First-principles data

## In7GaP3As5 (P1, #1), neutral Vac_P defect (site 1 of 3), 32-atom cell, μ_i = μ_i(pure element)
DFT-r2SCAN results
formation energy: 2.8 eV

## WPt5 (R32, #155), neutral Vac_W defect, W-rich limit, 24-atom supercell
DFT-PBEsol results
formation energy: 2.2 eV

## Tl2SiSe3 (P-1, #2), neutral Se_Tl defect (8-fold site), 36-atom cell, μ_i = μ_i(pure element)
DFT-HSE06 results
remark: doubtful: it includes the strain energy of another functional's geometry
formation energy: 2.1 eV

## ZrPt6Zn5 (C2/m), neutral Zn vacancy (site 2 of 3), 36-atom cell, from the pure elements
r²SCAN+SOC results
remark: doubtful: it includes the strain energy of another functional's geometry
formation energy: 1.3 eV

## IrPt2Al3 (I4/mmm, #139), neutral Ir_Pt defect (next to 8 Al and 4 Ir), 24-atom cell, μ_i = μ_i(pure element)
rev-vdW-DF2 results
remark: doubtful: it includes the strain energy of another functional's geometry
formation energy: 0.1 eV

## TiW4CN4 (Amm2, #38), neutral Vac_N defect (site 4 of 4), 50-atom cell, μ_i = μ_i(pure element)
BEEF-vdW results
remark: doubtful: it includes the strain energy of another functional's geometry
formation energy: 3.3 eV

## GeSi5 (P2/c), neutral Si-on-Ge antisite, 48-atom cell, Ge-rich
rev-vdW-DF2 results
remark: doubtful: it includes the strain energy of another functional's geometry
formation energy: -0.1 eV

## PdCu3 (P63/mmc), neutral H interstitial, 24-atom cell, Pd-rich
r²SCAN+rVV10 results
formation energy: 0.2 eV

## Sr2RhNi3Sb4 (P-4m2, #115), neutral Vac_Ni defect (4-fold site), 30-atom cell, μ_i = μ_i(pure element)
BEEF-vdW results
remark: doubtful: it includes the strain energy of another functional's geometry
formation energy: 0.4 eV

## TaNi4P2 (P42/mnm), neutral P vacancy, 28-atom cell, from the pure elements
SevenNet-0 (machine-learned potential) results
formation energy: 2.2 eV

## Mo2Ru3Co3 (Amm2, #38), neutral Mo_Co defect (site 2 of 2), 32-atom cell, μ_i = μ_i(pure element)
BEEF-vdW results
remark: doubtful: it includes the strain energy of another functional's geometry
formation energy: 0.9 eV

## Cd2InSbO6 (R3), neutral H interstitial, 30-atom cell, from the pure elements
BLYP results
remark: doubtful: it includes the strain energy of another functional's geometry
formation energy: 0.6 eV

## MgMnPd14 (P4/mmm, #123), neutral Vac_Pd defect (site 2 of 5), 32-atom cell, μ_i = μ_i(pure element)
PET-OMat-S (machine-learned potential) results
formation energy: 0.9 eV

## Ti2PtNiCu2Al2 (P-4m2, #115), neutral Ti_Ni defect, 32-atom cell, μ_i = μ_i(pure element)
DFT-HSE06 results
remark: doubtful: it includes the strain energy of another functional's geometry
formation energy: 1.8 eV

## MgCd2HgS4 (Pm, #6), neutral Vac_Hg defect, 32-atom cell, μ_i = μ_i(pure element)
MACE-MPA-0 (machine-learned potential) results
formation energy: 1.8 eV

## In6P2As3Sb (C2, #5), neutral Sb_P defect (site 1 of 2), 36-atom cell, μ_i = μ_i(pure element)
DFT-r2SCAN results
formation energy: 0.4 eV

## Sr2Rh4BiSb3 (C222, #21), neutral Vac_Sr defect, 30-atom cell, μ_i = μ_i(pure element)
DFT-PBEsol results
formation energy: 3.6 eV

## Ba3AlN3 (P63/m, #176), neutral Al_i defect, 42-atom cell, μ_i = μ_i(pure element)
DFT-r2SCAN results
formation energy: -0.2 eV

## In6Ga2As5Sb3 (Cm, #8), neutral Sb_As defect (site 5 of 5), 32-atom cell, μ_i = μ_i(pure element)
DFT (LDA) results
remark: doubtful: it includes the strain energy of another functional's geometry
formation energy: 0.2 eV

## Li2MgGeTe4 (I-4, #82), neutral Cu_i defect, 32-atom cell, μ_i = μ_i(pure element)
DFT-HSE06 results
remark: doubtful: it includes the strain energy of another functional's geometry
formation energy: 1.0 eV

## K3ScTa2O9 (P-3m1, #164), neutral Vac_Ta defect, 30-atom cell, μ_i = μ_i(pure element)
DFT-HSE06 results
remark: doubtful: it includes the strain energy of another functional's geometry
formation energy: 17.9 eV

## LaAg6Al6 (C2/m), neutral B interstitial, 26-atom cell, from the pure elements
DFT-HSE06 results
remark: doubtful: it includes the strain energy of another functional's geometry
formation energy: 1.8 eV

## MgHf2Ga9 (P4/mmm, #123), neutral Vac_Hf defect, 24-atom cell, μ_i = μ_i(pure element)
DFT-PBEsol results
formation energy: 1.4 eV

## MnRh4AuGa2 (P4/mmm, #123), neutral Vac_Au defect, 32-atom cell, μ_i = μ_i(pure element)
DFT-r2SCAN results
remark: doubtful: it includes the strain energy of another functional's geometry
formation energy: 1.1 eV

## In3Al3PAs5 (P1, #1), neutral Vac_In defect (site 3 of 3), 36-atom cell, μ_i = μ_i(pure element)
SevenNet-l3i5+D3(BJ) (machine-learned potential) results
formation energy: 1.7 eV

## HfWTi3C5 (R3m), neutral Ti-on-Hf antisite, 40-atom cell, from the pure elements
DFT-PBEsol results
formation energy: 0.0 eV

## ZnGaBi (F-43m, #216), neutral H_i defect, 24-atom cell, μ_i = μ_i(pure element)
optB88-vdW results
remark: doubtful: it includes the strain energy of another functional's geometry
formation energy: 0.7 eV

## GeSi6C6Sn (Cm, #8), neutral Vac_Si defect (site 2 of 6), 28-atom cell, μ_i = μ_i(pure element)
DFT-r2SCAN results
formation energy: 0.7 eV

## Ta2PdC (R-3m, #166), neutral Pd_Ta defect, 28-atom cell, μ_i = μ_i(pure element)
DFT-r2SCAN results
formation energy: 1.8 eV

## W2Se3Te (P-6m2, #187), neutral Se_i defect, 48-atom cell, μ_i = μ_i(pure element)
PET-MAD-S 1.6 (machine-learned potential) results
remark: doubtful: it includes the strain energy of another functional's geometry
formation energy: 1.7 eV

## KCd2F5 (Immm, #71), neutral Vac_Cd defect, 32-atom cell, μ_i = μ_i(pure element)
DFT-r2SCAN results
formation energy: 8.5 eV

## In2GaAl3P6 (Pm), neutral Al vacancy (site 1 of 3), 24-atom cell, from the pure elements
DFT-r2SCAN results
formation energy: 5.2 eV